First-principles data

At the PET-OMat-S (machine-learned potential) level, Zr_{Ru}^{0} (next to 4 Hf and 4 Zr) in ordered Hf0.75Zr0.25Ru (space group Pmmm) (32-atom cell, from the pure elements) shows a ΔE_f of 2.77 eV.
At the HSE06 hybrid DFT level, Mg_{Se}^{0} (site 2 of 2) in MgMnO8Se2 (space group I-4m2) (36-atom cell, from the pure elements) (remark: doubtful: it includes the strain energy of another functional's geometry) shows a ΔE_f of 0.80 eV.
At the PET-OMAD-S (machine-learned potential) level, V_{Ru}^{0} (next to 6 Ru and 8 Ta) in Ta3Ru4Cu intermetallic (space group Pmmm) (32-atom cell, from the pure elements) shows a ΔE_f of 2.06 eV.
At the BEEF-vdW level, a neutral Se vacancy in Ba3Cu2Fe2O5Se2 (space group I4/mmm) (28-atom cell, from the pure elements) (remark: not the ground state; doubtful: it includes the strain energy of another functional's geometry) shows a ΔE_f of 2.17 eV.
At the SCAN+rVV10 level, V_{S}^{0} (site 3 of 4) in zirconium titanium tin sulfide (ZrTi2SnS8) (space group P2/m) (24-atom cell, from the pure elements) (remark: doubtful: it includes the strain energy of another functional's geometry) shows a ΔE_f of 1.98 eV.
According to HSE06 hybrid DFT, V_{Hg}^{0} (site 2 of 2) in lead cadmium mercury selenide (PbCd2Hg2Se5) (space group P1) (30-atom cell, from the pure elements) (remark: doubtful: it includes the strain energy of another functional's geometry) has a ΔE_f of 1.84 eV.
According to DFT-LDA, O_{i}^{0} in ordered Sr0.5Ca0.5Y2S4 (space group R3m) (28-atom cell, from the pure elements) (remark: doubtful: it includes the strain energy of another functional's geometry) has a ΔE_f of -1.83 eV.
According to GGA-PBEsol, As_{Ga}^{0} in ordered In0.5Ga0.5As (space group Pmc21) (32-atom cell, from the pure elements) has a ΔE_f of 1.81 eV.
According to r²SCAN+SOC, V_{Se}^{0} (site 2 of 2) in Pb6S2Se3Te (space group P-3m1) (36-atom cell, from the pure elements) (remark: doubtful: it includes the strain energy of another functional's geometry) has a ΔE_f of 2.26 eV.
At the GGA-PBEsol level, V_{Mo}^{0} in calcium molybdenum oxide (CaMo2O4) (space group Cmcm) (42-atom cell, from the pure elements) shows a ΔE_f of -1.29 eV.
According to r²SCAN+rVV10, Sc_{Zr}^{0} in scandium zirconium tantalum oxide (ScZrTaO6) (space group P42nm) (36-atom cell, from the pure elements) (remark: doubtful: it includes the strain energy of another functional's geometry) has a ΔE_f of 2.50 eV.
According to GGA-PBEsol, V_{Ga}^{0} in ordered In0.2Ga0.2Al0.6P (space group P1) (40-atom cell, from the pure elements) (remark: doubtful) has a ΔE_f of 4.47 eV.